With r2SCAN+rVV10, we obtain for KSr2InBr6 (R3, #146) an energy above hull of 69 meV/atom, a cohesive energy of 3.58 eV/atom and a density of 3.56 g/cm³.

With r²SCAN, we obtain for Zr3Au2Zn4 (C2/m, #12) an elastic constant (C46) of -19.6 GPa.

Calculations on tin-119 Mössbauer spectra of Sc4AuSnO (Cmcm, #63) with r²SCAN yield an isomer shift against CaSnO3 or SnO2 (Sn) of 1.77 mm/s, a quadrupole splitting (Sn) of 0.35 mm/s, a field gradient Vzz (Sn) of -4.18 ×10²¹ V/m² and a field gradient's asymmetry (Sn) of 0.15.

With r2SCAN+U, we obtain for SrCo(SeO4)2 (R-3, #148) a volume of 13 Å³/atom.